wurtzite InN in P63mc, Ce on In's site by r²SCAN with HSE06 band edges (remark: a further charge may be stable; this method missed its lab check) → most positive thermodynamically stable charge state 1 e, minimum stable charge state 0.00 e
hafnia (HfO<sub>2</sub>) in P4<sub>2</sub>/nmc, Ni interstitial (Ni<sub>i</sub>) by HSE06 (remark: a further charge may be stable; a lower state may be missing; this method missed its lab check) → most positive thermodynamically stable charge state 4 e, minimum stable charge state -2 e
carbon-for-selenium substitution paired with a neighbouring selenium vacancy within the same selenium sublayer of free-standing 1L 2H-WSe<sub>2</sub> by dielectric-dependent range-separated hybrid r²SCAN (remark: a charge is only barely stable) → maximum stable defect charge q<sub>max</sub> 1 e, lowest stable charge state -2 e
copper(I) oxide (Cu<sub>2</sub>O) in Pn-3m, Gd substituting for Cu (Gd<sub>Cu</sub>) by HSE06 (remark: a further charge may be stable) → most positive thermodynamically stable charge state 2 e, minimum stable charge state 0.00 e
tetragonal perovskite BTO, B interstitial (B<sub>i</sub>) by HSE06 (remark: the perfect host is probably unstable at 0 K; a lower state may be missing; this method missed its lab check) → most positive thermodynamically stable charge state 3 e, minimum stable charge state 0.00 e
cubic boron arsenide, Si substituting for B (Si<sub>B</sub>) by DD-RSH-CAM (remark: a further charge may be stable; this method missed its lab check) → most positive thermodynamically stable charge state 1 e, minimum stable charge state 0.00 e
3C-silicon carbide in F-43m, Ta substituting for C (Ta<sub>C</sub>) by HSE06 (remark: a further charge may be stable) → most positive thermodynamically stable charge state 3 e, minimum stable charge state 0.00 e
ordered Hf<sub>0.5</sub>Zr<sub>0.5</sub>O<sub>2</sub> in P2<sub>1</sub>, H interstitial (H<sub>i</sub>), an ordered alloy by r²SCAN with HSE06 band edges (remark: a lower state may be missing; the carriers may be the host's own; a further charge may be stable) → most positive thermodynamically stable charge state 1 e, minimum stable charge state -1 e
baddeleyite (zirconium dioxide), Cl substituting for O (Cl<sub>O</sub>), on the 4e site with 3 Zr + 1 O neighbours at a mean 2.21 Å by DD-RSH-CAM (remark: a lower state may be missing; a further charge may be stable; this method missed its lab check) → most positive thermodynamically stable charge state 1 e, minimum stable charge state -1 e
zinc-blende gallium(III) arsenide in F-43m, B substituting for As (B<sub>As</sub>) by r²SCAN with HSE06 band edges (remark: a further charge may be stable) → most positive thermodynamically stable charge state 0.00 e, minimum stable charge state -2 e
ordered inverse spinel zinc orthostannate in P4<sub>1</sub>22, Na interstitial (Na<sub>i</sub>) by HSE06 (remark: a lower state may be missing; this method missed its lab check) → most positive thermodynamically stable charge state 1 e, minimum stable charge state 0.00 e
yttrium aluminum nitride (YAl<sub>3</sub>N<sub>4</sub>) in Cm, Ge substituting for Al (Ge<sub>Al</sub>), an ordered alloy, on the 2a site with 4 N neighbours at a mean 1.96 Å by HSE06 (remark: this method missed its lab check) → most positive thermodynamically stable charge state 1 e, minimum stable charge state -1 e